crystal & space group & system & method & remark & ballistic conductance ratio G/G$_{clean}$ (same crystallographic direction) \\
\hline
Ir & #225 & freestanding 1.09 nm thick membrane with (110) surface orientation, made, 8 atomic layers, with 9.5 F atoms/nm² adsorbed in an ordered layer on the top face, 300 K, current along [1-10] & PBEsol + non-self-consistent spin-orbit coupling on rescaled r2SCAN geometries & not checked against measurements; functionals differ widely on its moments; for the clean film: a lower magnetic state may have been missed & 0.951 \\
Rh & #225 & freestanding 0.76 nm thick membrane with (100) surface orientation, made, 4 atomic layers, with 6.9 N atoms/nm² adsorbed in an ordered layer on the top face, 300 K, current along [011] & PBEsol on rescaled r2SCAN geometries & not checked against measurements; for the clean film: functionals differ widely on its moments & 0.533 \\